Simulation summary

When SrLa2Mn3O9 (P-3c1) is calculated with r2SCAN+U, the net magnetic moment is 0.73 μB per atom.

When tetragonal As$_2$ScY$_2$ (P4/mbm, #127) is calculated with r²SCAN, the net magnetic moment is 0.15 μB per atom.